Simulation summary

Task: estimate the MS-B86bl result for cubic perovskite cesium cadmium fluoride (Pm-3m, No. 221).
Answer: median photon energy of the optical transitions 13.48 eV

Q: What does TASK give for orthorhombic Y5Ga3N8 (C222, No. 21)?
A: The median photon energy of the optical transitions is 6.774 eV.

Task: estimate the r²SCAN result for CuAlS2 (Fdd2).
Answer: median photon energy of the optical transitions 6.863 eV

Task: estimate the GGA-PBEsol result for InAl2As3 (Cm) (Imm2 order).
Answer: median photon energy of the optical transitions 3.955 eV and relative energy vs. Cc ordering 1.300 meV per atom

Task: estimate the r²SCAN result for rhombohedral BaAl2TiO6 (R-3, No. 148).
Answer: median photon energy of the optical transitions 8.941 eV

Task: estimate the r²SCAN result for trigonal InGa4AlN6 (P3, No. 143) ([0001] axis strained uniaxially by -1.5%).
Answer: median photon energy of the optical transitions 8.016 eV, strain energy 2.904 meV per atom and applied uniaxial stress (σ > 0 for tension) -4.735 GPa

Q: What does HLE17 give for monoclinic Sb2STe2 (P2/m, No. 10) ([010] axis strained uniaxially by +1%)?
A: The median photon energy of the optical transitions is 2.050 eV.

Q: What does GGA-PBEsol give for monoclinic Cs2CdPH (P21/m, No. 11)?
A: The median photon energy of the optical transitions is 3.628 eV.

Task: estimate the revTPSS result for tetragonal Cs5AuO2Te (P4/mmm, No. 123) ([001] axis strained uniaxially by +1.5%).
Answer: median photon energy of the optical transitions 5.708 eV

Q: What does mTASK give for orthorhombic In2AlBP4 (Amm2, No. 38)?
A: The median photon energy of the optical transitions is 5.554 eV.

Task: estimate the TASK result for rocksalt cadmium oxide.
Answer: median photon energy of the optical transitions 7.642 eV

Task: estimate the rev-vdW-DF2 result for monoclinic InZnI3 (C2/m, No. 12).
Answer: median photon energy of the optical transitions 4.717 eV

Q: What does r²SCAN+D3(BJ) give for rhombohedral PtN2O2 (R-3m, No. 166) (+2.4% [1-100] uniaxial strain, lateral dimensions fixed)?
A: The median photon energy of the optical transitions is 5.107 eV, the strain energy is 4.415 meV per atom and the applied uniaxial stress (σ > 0 for tension) is 5.022 GPa.

Q: What does GGA-PBEsol give for orthorhombic Pb2SnHf3O9 (Cmmm, No. 65) (in the Pb2SnTi3O9 lattice)?
A: The median photon energy of the optical transitions is 6.206 eV.

Q: What does r²SCAN give for NaGaTe2 (P-4m2)?
A: The median photon energy of the optical transitions is 4.654 eV.

Task: estimate the r²SCAN result for rhombohedral potassium hexafluorotantalate (R-3m, No. 166).
Answer: median photon energy of the optical transitions 12.55 eV

Task: estimate the GGA-PBEsol result for BiF3 (P63/mmc) (at 5 GPa).
Answer: median photon energy of the optical transitions 7.718 eV

Task: estimate the r²SCAN result for tetragonal La2ScAlO6 (I4/m, No. 87) (in the La2LuAlO6 lattice).
Answer: median photon energy of the optical transitions 8.494 eV

Task: estimate the mTASK result for antifluorite magnesium germanide (+2% [001] uniaxial strain, lateral dimensions fixed).
Answer: median photon energy of the optical transitions 4.346 eV

Task: estimate the GGA-PBEsol result for cubic perovskite potassium niobate ([001] axis strained uniaxially by +2%).
Answer: median photon energy of the optical transitions 4.964 eV, strain energy 5.589 meV per atom and applied uniaxial stress (σ > 0 for tension) 7.106 GPa

Task: estimate the r²SCAN result for tetragonal bismuth sulfide (P-421c, No. 114).
Answer: median photon energy of the optical transitions 3.950 eV

Q: What does GGA-PBEsol give for monoclinic K2TiBr4I2 (C2/m, No. 12) (at p = 6 GPa) (remark: doubtful: two programs disagree under PBEsol)?
A: The median photon energy of the optical transitions is 2.595 eV.

Q: What does TASK give for chalcopyrite magnesium silicon arsenide (sheared by +2.25% between the [100] and [001] axes)?
A: The median photon energy of the optical transitions is 5.465 eV.

Task: estimate the r²SCAN result for orthorhombic Fr3RbBrCl3 (Amm2, No. 38).
Answer: median photon energy of the optical transitions 10.86 eV

Task: estimate the r²SCAN+D3(BJ) result for tetragonal PICl6 (P-421m, No. 113).
Answer: median photon energy of the optical transitions 8.354 eV

Task: estimate the HSE06 result for orthorhombic Pb4SSe2Te (Fmmm, No. 69).
Answer: median photon energy of the optical transitions 2.905 eV

Task: estimate the HSE06+BSE result for tetragonal AgSbF4 (P4/mmm, No. 123).
Answer: median photon energy of the optical transitions 6.762 eV

Task: estimate the TASK result for 4H-tin disulfide (P63mc, No. 186).
Answer: median photon energy of the optical transitions 6.806 eV

Q: What does TASK give for CsSnBr3 (P4/mbm)?
A: The median photon energy of the optical transitions is 5.434 eV.

Q: What does GGA-PBEsol give for orthorhombic Cs2MgZnAg2S4 (C222, No. 21)?
A: The median photon energy of the optical transitions is 5.661 eV.

Q: What does GGA-PBEsol give for triclinic In2AlGaSe4 (P1, No. 1)?
A: The median photon energy of the optical transitions is 3.192 eV.

Task: estimate the r²SCAN result for cubic silver phosphate (P-43n, No. 218) (+2.25% (001) biaxial strain).
Answer: median photon energy of the optical transitions 8.129 eV, strain energy 3.749 meV per atom and direction-averaged in-plane stress σ_ip (positive for tension) 2.083 GPa